First-principles data

hybrid DFT (HSE06) predicts that the point defect Al_{La} in A-La2O3 (charge +1, spin 1/2, about Cs symmetry, nucleus: La with 7 O at 2.35 to 2.74 Å, 2.74 Å from the atom with the most spin, mean of 2 alike) has a Voronoi spin population of the atom of -0.005 electrons, a p-orbital spin population in the atom's PAW sphere of -0.001 electrons and a Nd↑ − Nd↓ in the atom's PAW sphere of -0.002 electrons.